Relaxed structures from a DFT study of the reaction CH4(g) + H* → CH3* + H2(g) (exchange with a surface group; the two bonds swap partners) at a surface C atom on H-covered 4H-SiC(000-1)

They can include metastable forms, forms that only their symmetry keeps from distorting, and reference structures, such as a clean host or a free molecule. Many lattices were held, and may come from another functional. Learned potentials proposed many of the starting structures, and made any amorphous part.

A slab (49 C, 28 H and 48 Si atoms), relaxed in r2SCAN+rVV10 with the first 36 atoms held:
125
Lattice="10.6518 0 0 -5.3259 9.2247 0 0 0 27.5" pbc="T T F"
H 3.551 0 6
H 8.877 0 6
H 0.888 1.538 6
H 6.213 1.538 6
H -1.775 3.075 6
H 3.551 3.075 6
H 0.888 4.612 6
H 6.213 4.612 6
H -1.775 6.15 6
H 3.551 6.15 6
H -4.438 7.687 6
H 0.888 7.687 6
Si 3.551 0 7.49
Si 8.877 0 7.49
Si 0.888 1.538 7.49
Si 6.213 1.538 7.49
Si -1.775 3.075 7.49
Si 3.551 3.075 7.49
Si 0.888 4.612 7.49
Si 6.213 4.612 7.49
Si -1.775 6.15 7.49
Si 3.551 6.15 7.49
Si -4.438 7.687 7.49
Si 0.888 7.687 7.49
C 0 0 8.117
C 5.326 0 8.117
C 2.663 1.538 8.117
C 7.989 1.538 8.117
C 0 3.075 8.117
C 5.326 3.075 8.117
C -2.663 4.612 8.117
C 2.663 4.612 8.117
C 0 6.15 8.117
C 5.326 6.15 8.117
C -2.663 7.687 8.117
C 2.663 7.687 8.117
Si 0 0 10.007
Si 5.326 0 10.007
Si 2.663 1.538 10.007
Si 7.989 1.538 10.008
Si 0.001 3.075 10.008
Si 5.326 3.075 10.008
Si -2.662 4.613 10.007
Si 2.663 4.613 10.007
Si 0.001 6.15 10.008
Si 5.326 6.15 10.007
Si -2.662 7.688 10.008
Si 2.663 7.688 10.007
C 3.551 0 10.641
C 8.877 0.001 10.641
C 0.888 1.538 10.641
C 6.214 1.538 10.641
C -1.775 3.076 10.642
C 3.551 3.075 10.641
C 0.888 4.613 10.641
C 6.214 4.613 10.641
C -1.775 6.15 10.641
C 3.551 6.15 10.641
C -4.438 7.688 10.641
C 0.888 7.688 10.641
Si 3.552 0.001 12.525
Si 8.878 0.001 12.525
Si 0.888 1.538 12.525
Si 6.215 1.538 12.525
Si -1.774 3.076 12.525
Si 3.552 3.076 12.525
Si 0.889 4.613 12.525
Si 6.215 4.613 12.525
Si -1.774 6.151 12.525
Si 3.551 6.151 12.524
Si -4.437 7.688 12.525
Si 0.889 7.688 12.525
C 1.776 0.001 13.155
C 7.102 0.001 13.156
C -0.887 1.538 13.155
C 4.439 1.538 13.154
C 1.776 3.076 13.155
C 7.102 3.076 13.155
C -0.886 4.613 13.156
C 4.439 4.613 13.153
C -3.549 6.151 13.155
C 1.776 6.151 13.155
C -0.886 7.688 13.154
C 4.439 7.688 13.155
Si 1.777 0.001 15.046
Si 7.102 0.001 15.047
Si -0.886 1.538 15.046
Si 4.439 1.537 15.044
Si 1.776 3.075 15.046
Si 7.102 3.076 15.046
Si -0.887 4.613 15.047
Si 4.44 4.614 15.044
Si -3.549 6.151 15.045
Si 1.777 6.15 15.046
Si -0.886 7.689 15.045
Si 4.439 7.688 15.046
C 3.552 0.001 15.64
C 8.877 0.001 15.643
C 0.889 1.538 15.643
C 6.214 1.538 15.644
C -1.774 3.075 15.643
C 3.552 3.076 15.638
C 0.889 4.613 15.644
C 6.215 4.614 15.641
C -1.774 6.151 15.643
C 3.552 6.15 15.641
C -4.437 7.688 15.642
C 0.889 7.688 15.642
H 3.551 0.002 16.742
H 8.878 0 16.746
H 0.887 1.535 16.746
H 6.21 1.538 16.747
H -1.774 3.075 16.746
H 3.558 3.076 16.741
H 0.89 4.613 16.747
H 6.216 4.617 16.744
H -1.774 6.154 16.745
H 3.553 6.151 16.744
H -4.437 7.688 16.745
H 0.889 7.687 16.745
H 2.727 1.912 18.59
H 4.099 0.884 19.063
H 2.435 0.264 19.191
C 3.066 1.148 19.29
H 3.002 1.529 20.308

A slab (49 C, 28 H and 48 Si atoms), relaxed in r2SCAN+rVV10 with the first 36 atoms held:
125
Lattice="10.6518 0 0 -5.3259 9.2247 0 0 0 27.5" pbc="T T F"
H 3.551 0 6
H 8.877 0 6
H 0.888 1.538 6
H 6.213 1.538 6
H -1.775 3.075 6
H 3.551 3.075 6
H 0.888 4.612 6
H 6.213 4.612 6
H -1.775 6.15 6
H 3.551 6.15 6
H -4.438 7.687 6
H 0.888 7.687 6
Si 3.551 0 7.49
Si 8.877 0 7.49
Si 0.888 1.538 7.49
Si 6.213 1.538 7.49
Si -1.775 3.075 7.49
Si 3.551 3.075 7.49
Si 0.888 4.612 7.49
Si 6.213 4.612 7.49
Si -1.775 6.15 7.49
Si 3.551 6.15 7.49
Si -4.438 7.687 7.49
Si 0.888 7.687 7.49
C 0 0 8.117
C 5.326 0 8.117
C 2.663 1.538 8.117
C 7.989 1.538 8.117
C 0 3.075 8.117
C 5.326 3.075 8.117
C -2.663 4.612 8.117
C 2.663 4.612 8.117
C 0 6.15 8.117
C 5.326 6.15 8.117
C -2.663 7.687 8.117
C 2.663 7.687 8.117
Si 0 0 10.007
Si 5.326 0 10.007
Si 2.663 1.538 10.007
Si 7.989 1.537 10.007
Si 0 3.075 10.008
Si 5.326 3.075 10.007
Si -2.663 4.612 10.007
Si 2.663 4.612 10.007
Si 0 6.15 10.007
Si 5.326 6.15 10.008
Si -2.663 7.687 10.007
Si 2.663 7.687 10.007
C 3.551 0 10.642
C 8.877 0 10.641
C 0.888 1.538 10.642
C 6.213 1.538 10.641
C -1.776 3.075 10.641
C 3.551 3.075 10.641
C 0.888 4.612 10.642
C 6.214 4.612 10.642
C -1.775 6.15 10.641
C 3.551 6.149 10.642
C -4.438 7.688 10.641
C 0.888 7.687 10.641
Si 3.55 0 12.525
Si 8.877 0 12.524
Si 0.888 1.537 12.526
Si 6.213 1.538 12.525
Si -1.776 3.075 12.525
Si 3.551 3.075 12.524
Si 0.888 4.612 12.526
Si 6.214 4.612 12.525
Si -1.775 6.149 12.524
Si 3.55 6.15 12.525
Si -4.438 7.687 12.524
Si 0.888 7.687 12.524
C 1.775 0 13.156
C 7.101 0 13.153
C -0.888 1.538 13.154
C 4.437 1.539 13.155
C 1.778 3.075 13.156
C 7.101 3.075 13.156
C -0.888 4.612 13.154
C 4.438 4.611 13.154
C -3.551 6.15 13.154
C 1.775 6.15 13.156
C -0.887 7.687 13.153
C 4.438 7.687 13.153
Si 1.775 -0.001 15.048
Si 7.101 0 15.043
Si -0.887 1.538 15.044
Si 4.436 1.541 15.045
Si 1.781 3.075 15.046
Si 7.102 3.075 15.048
Si -0.887 4.612 15.045
Si 4.436 4.608 15.043
Si -3.551 6.149 15.044
Si 1.776 6.149 15.048
Si -0.888 7.688 15.043
Si 4.438 7.686 15.043
C 3.551 0 15.643
C 8.877 0 15.639
C 0.888 1.538 15.643
C 6.214 1.537 15.642
C -1.774 3.075 15.642
C 0.888 4.612 15.644
C 6.214 4.613 15.642
C 3.552 6.15 15.641
C -1.775 6.15 15.64
C 0.887 7.688 15.641
C 6.213 7.686 15.642
C 3.552 3.075 15.692
H 8.877 0 16.742
H 0.873 1.535 16.745
H 6.223 1.523 16.745
H -1.773 3.074 16.745
H 0.875 4.615 16.746
H 6.221 4.623 16.744
H -1.774 6.151 16.743
H 3.558 6.162 16.742
H 0.882 7.692 16.743
H 6.207 7.683 16.745
H -1.77 9.211 16.745
C 3.555 3.079 17.239
H 4.573 3.051 17.647
H 3.073 3.975 17.649
H 3.023 2.213 17.653
H 2.036 6.662 18.823
H 2.101 6.053 19.247

A slab (49 C, 28 H and 48 Si atoms), relaxed in r2SCAN+rVV10 with the first 36 atoms held:
125
Lattice="10.6518 0 0 -5.3259 9.2247 0 0 0 27.5" pbc="T T F"
H 3.551 0 6
H 8.877 0 6
H 0.888 1.538 6
H 6.213 1.538 6
H -1.775 3.075 6
H 3.551 3.075 6
H 0.888 4.612 6
H 6.213 4.612 6
H -1.775 6.15 6
H 3.551 6.15 6
H -4.438 7.687 6
H 0.888 7.687 6
Si 3.551 0 7.49
Si 8.877 0 7.49
Si 0.888 1.538 7.49
Si 6.213 1.538 7.49
Si -1.775 3.075 7.49
Si 3.551 3.075 7.49
Si 0.888 4.612 7.49
Si 6.213 4.612 7.49
Si -1.775 6.15 7.49
Si 3.551 6.15 7.49
Si -4.438 7.687 7.49
Si 0.888 7.687 7.49
C 0 0 8.117
C 5.326 0 8.117
C 2.663 1.538 8.117
C 7.989 1.538 8.117
C 0 3.075 8.117
C 5.326 3.075 8.117
C -2.663 4.612 8.117
C 2.663 4.612 8.117
C 0 6.15 8.117
C 5.326 6.15 8.117
C -2.663 7.687 8.117
C 2.663 7.687 8.117
Si 0 0 10.007
Si 5.326 0 10.007
Si 2.663 1.538 10.007
Si 7.989 1.538 10.008
Si 0 3.075 10.008
Si 5.326 3.075 10.008
Si -2.663 4.612 10.007
Si 2.663 4.612 10.007
Si 0 6.15 10.008
Si 5.326 6.15 10.008
Si -2.663 7.687 10.008
Si 2.663 7.687 10.008
C 3.551 0 10.641
C 8.877 0 10.641
C 0.888 1.537 10.641
C 6.214 1.537 10.641
C -1.775 3.075 10.641
C 3.551 3.075 10.641
C 0.888 4.612 10.641
C 6.214 4.612 10.641
C -1.775 6.15 10.641
C 3.551 6.15 10.641
C -4.438 7.687 10.641
C 0.888 7.687 10.641
Si 3.551 0 12.525
Si 8.877 0 12.525
Si 0.888 1.537 12.525
Si 6.213 1.537 12.525
Si -1.775 3.075 12.525
Si 3.551 3.075 12.525
Si 0.888 4.612 12.525
Si 6.214 4.612 12.525
Si -1.775 6.15 12.525
Si 3.551 6.15 12.525
Si -4.438 7.687 12.525
Si 0.888 7.687 12.525
C 1.775 0 13.155
C 7.101 0 13.155
C -0.888 1.537 13.155
C 4.439 1.537 13.155
C 1.775 3.075 13.155
C 7.101 3.075 13.155
C -0.887 4.612 13.155
C 4.439 4.612 13.155
C -3.55 6.15 13.155
C 1.775 6.15 13.155
C -0.887 7.687 13.155
C 4.438 7.687 13.155
Si 1.775 0 15.046
Si 7.101 0 15.046
Si -0.887 1.537 15.046
Si 4.438 1.537 15.046
Si 1.776 3.075 15.046
Si 7.101 3.075 15.046
Si -0.888 4.612 15.046
Si 4.438 4.612 15.045
Si -3.55 6.149 15.046
Si 1.776 6.149 15.046
Si -0.888 7.688 15.046
Si 4.439 7.687 15.046
C 3.551 0 15.642
C 8.877 0 15.642
C 0.888 1.537 15.643
C 6.214 1.537 15.643
C -1.775 3.075 15.642
C 3.551 3.075 15.642
C 0.888 4.612 15.643
C 6.213 4.612 15.642
C -1.775 6.15 15.642
C 3.551 6.15 15.642
C -4.438 7.687 15.643
C 0.888 7.687 15.642
H 3.55 0 16.745
H 8.877 0 16.745
H 0.889 1.537 16.745
H 6.215 1.537 16.746
H -1.775 3.075 16.745
H 3.551 3.075 16.744
H 0.888 4.612 16.746
H 6.213 4.612 16.745
H 3.551 6.149 16.745
H -1.775 6.15 16.745
H -4.438 7.687 16.746
H 0.888 7.687 16.745
H 3.739 1.553 18.906
H 2.191 2.429 18.928
H 2.209 0.653 19.028
C 2.73 1.565 19.319
H 2.78 1.627 20.405

A slab (49 C, 26 H and 48 Si atoms), relaxed in r2SCAN+rVV10 with the first 36 atoms held:
123
Lattice="10.6518 0 0 -5.3259 9.2247 0 0 0 27.5" pbc="T T F"
H 3.551 0 6
H 8.877 0 6
H 0.888 1.538 6
H 6.213 1.538 6
H -1.775 3.075 6
H 3.551 3.075 6
H 0.888 4.612 6
H 6.213 4.612 6
H -1.775 6.15 6
H 3.551 6.15 6
H -4.438 7.687 6
H 0.888 7.687 6
Si 3.551 0 7.49
Si 8.877 0 7.49
Si 0.888 1.538 7.49
Si 6.213 1.538 7.49
Si -1.775 3.075 7.49
Si 3.551 3.075 7.49
Si 0.888 4.612 7.49
Si 6.213 4.612 7.49
Si -1.775 6.15 7.49
Si 3.551 6.15 7.49
Si -4.438 7.687 7.49
Si 0.888 7.687 7.49
C 0 0 8.117
C 5.326 0 8.117
C 2.663 1.538 8.117
C 7.989 1.538 8.117
C 0 3.075 8.117
C 5.326 3.075 8.117
C -2.663 4.612 8.117
C 2.663 4.612 8.117
C 0 6.15 8.117
C 5.326 6.15 8.117
C -2.663 7.687 8.117
C 2.663 7.687 8.117
Si 0 0 10.006
Si 5.326 0 10.007
Si 2.663 1.537 10.007
Si 7.989 1.538 10.007
Si 0 3.075 10.008
Si 5.326 3.075 10.007
Si -2.663 4.612 10.007
Si 2.663 4.612 10.006
Si 0 6.15 10.007
Si 5.326 6.15 10.007
Si -2.663 7.687 10.007
Si 2.663 7.687 10.007
C 3.551 0 10.642
C 8.877 0 10.64
C 0.888 1.537 10.641
C 6.213 1.537 10.641
C -1.776 3.075 10.641
C 3.551 3.075 10.64
C 0.888 4.612 10.641
C 6.214 4.612 10.641
C -1.775 6.149 10.64
C 3.551 6.149 10.641
C -4.438 7.688 10.641
C 0.888 7.687 10.641
Si 3.551 0 12.525
Si 8.877 0 12.523
Si 0.888 1.537 12.524
Si 6.213 1.537 12.525
Si -1.776 3.074 12.524
Si 3.551 3.075 12.523
Si 0.889 4.612 12.525
Si 6.214 4.612 12.525
Si -1.775 6.149 12.524
Si 3.551 6.149 12.524
Si -4.438 7.687 12.524
Si 0.888 7.687 12.524
C 1.776 0 13.155
C 7.101 -0.001 13.153
C -0.888 1.537 13.152
C 4.437 1.539 13.155
C 1.778 3.075 13.155
C 7.101 3.075 13.155
C -0.887 4.612 13.153
C 4.438 4.61 13.154
C -3.55 6.15 13.154
C 1.776 6.149 13.155
C -0.887 7.687 13.153
C 4.439 7.687 13.153
Si 1.775 -0.001 15.047
Si 7.1 0 15.043
Si -0.887 1.537 15.042
Si 4.436 1.541 15.045
Si 1.781 3.075 15.044
Si 7.102 3.075 15.047
Si -0.887 4.611 15.043
Si 4.436 4.607 15.044
Si -3.551 6.149 15.044
Si 1.775 6.149 15.047
Si -0.887 7.688 15.043
Si 4.438 7.686 15.043
C 3.551 -0.001 15.642
C 8.876 0 15.638
C 0.887 1.537 15.641
C 6.213 1.537 15.642
C -1.774 3.074 15.64
C 0.887 4.611 15.642
C 6.214 4.612 15.642
C -1.775 6.149 15.639
C 3.551 6.149 15.641
C 0.888 7.687 15.641
C 6.213 7.686 15.641
C 3.551 3.074 15.691
H 8.876 -0.001 16.741
H 0.872 1.534 16.743
H 6.223 1.526 16.744
H -1.771 3.074 16.743
H 0.874 4.614 16.744
H 6.221 4.622 16.744
H -1.774 6.149 16.742
H 3.556 6.164 16.743
H 0.887 7.689 16.744
H 6.212 7.685 16.744
H -1.77 9.211 16.745
C 3.551 3.075 17.238
H 3.026 2.204 17.649
H 4.567 3.057 17.65
H 3.058 3.964 17.649
